Calculated properties

* (101) face of alpha-cristobalite SiO₂ carrying 4.9 hydroxyls per square nanometre as single silanols, O atom (in C7H19HfN2O; bonded to C and Hf; accepting an H bond from O) of the adsorbed product of the step O-Hf(NEtMe)3* + MeOH → O-Hf(NEtMe)2(OMe)* + HNEtMe (earlier: Hf(NEtMe)4 binds at O-H and loses NEtMe as HNEtMe), coverage 0.61 per nm²: PBEsol ΔSCF on r2SCAN+rVV10 geometries (remark: not checked against measurements; the product may have lower forms) O 1s core-level shift (CLS) with respect to O bonded to H and C in gas-phase MeOH -2.29 eV
* amorphous HfO₂ on an amorphous In₃GaZn₂O₈ substrate, O atom (bonded to 4 Hf at 2.03 to 2.42 Å; 4.8 Å into the amorphous HfO2 from the interface) in a stack: HSE06 ΔSCF (remark: atoms' shifts narrowly missed their lab check; one small model of the interface; includes this model's interface dipole) O 1s binding energy shift relative to the average inside the amorphous In₃GaZn₂O₈ 0.07 eV